Computed values

formula; case; method; remark; magnetic moment within the departing fragment's atomic spheres at 13.3 fs [Bohr magnetons]; magnetic moment within the departing fragment's atomic spheres at 26.8 fs [Bohr magnetons]; magnetic moment within the departing fragment's atomic spheres at 41.8 fs [Bohr magnetons]; magnetic moment within the departing fragment's atomic spheres at 59.8 fs [Bohr magnetons]; magnetic moment within the departing fragment's atomic spheres at 83.8 fs [Bohr magnetons]; magnetic moment within the departing fragment's atomic spheres at 116.8 fs [Bohr magnetons]
reconstructed OH-terminated a-InGaZnO4 surface; recoil ejection of In from the surface, kick along the outward normal to the In atom, which has 6 In-O bonds to the surface and lies 2.19 Å below the highest atom, 1.16 nm² cell at 0 K, one trajectory after a recoil of 10.3 eV, the departing fragment being the kicked atoms with any ligands that hung on them, less any that have broken away; r²SCAN molecular dynamics; "may be off, as the trajectory didn't conserve energy well; a learned potential made the glass"; 0.00; 0.00; 0.00; 0.00; 0.00; 0.00